{"formula": "initially bare tetragonal SrTiO3(001), TiO2-ended, after adsorbing 7.4 HF per nm²", "case": "removal of one surface atom as TiF4(g), 1.21 nm² cell", "xc": "HSE06//r²SCAN+rVV10", "remark": "not checked against measurements; a rebuilt layer, which a real surface needn't reach; an upper bound", "lowest-energy removal cost among the sites examined, any ligands taken off the surface [eV]": 4.71}
{"formula": "cubic ZnS (F-43m) with Cl on 6.25% of the S sites (1.6×10²¹ cm⁻³)", "case": "periodic array of neutral dopants, at the undoped r2SCAN lattice, no spin-orbit coupling", "xc": "TASK on r²SCAN geometries", "remark": "the same calculation in HSE06 missed its lab check; the sampled k-points may miss some valleys", "Fermi level position with respect to the valence band edge (E_F − E_v) [eV]": 4.670, "shift of the absorption edge to higher energy [eV]": 0.990, "optical m* for n-type carriers [m_e]": 0.476, "plasma energy E_p without background dielectric screening [eV]": 2.15}
{"formula": "interstitial carbon close to the interface of nitridated SiO2 on the polar faces of 4H-SiC", "case": "0.6 Å into the amorphous SiO2 from interface 2, the C face, (000-1), of 4H-SiC against nitrided SiO2, bonded to 1 N + 1 O + 1 Si at charge +2, bonded to 1 N + 1 O + 2 Si at charge -2, Fermi level at the VBM of 4H-SiC, against graphite", "xc": "HISS", "remark": "one site in one model; not checked against measurements", "E_form(q = +2) [eV]": 2.66}
{"formula": "gas-phase dissociative ionization e⁻ + BMe3(PMe3) → BMe2(PMe3)⁺ + CH3 + 2 e⁻", "xc": "B2GP-PLYP-D3(BJ)//ωB97X-D3(BJ)", "remark": "not checked against measurements", "minimum energy thermochemically required for the reaction at 0 K [eV]": 8.26}